Computed values

Task: estimate the r²SCAN+rVV10 with HSE06 band edges result for the Mg_Dy defect in Cs₃Tb₂DyS₆ (C2/m) (remark: further charges may be stable).
Answer: number of unpaired electrons outside 4f shells in charge state +1 0.00, number of unpaired electrons outside 4f shells in charge state 0 1 and number of unpaired electrons outside 4f shells in charge state -1 0.00

Task: estimate the r²SCAN with HSE06 band edges result for the Tb_Mg defect in MgBeO₂ (Pna2₁) (remark: further charges may be stable).
Answer: number of unpaired electrons outside 4f shells in charge state +1 0.00 and number of unpaired electrons outside 4f shells in charge state 0 1